Calculated properties

- Sb2SeCl (R-3m), temperature: 900, doping: 20: a constant relaxation time in r²SCAN with spin-orbit coupling Seebeck coefficient with 10²⁰ electrons per cm³ at 900 K from the bands alone -70 μV/K, Seebeck coefficient with 10²⁰ holes per cm³ at 900 K from the bands alone -28 μV/K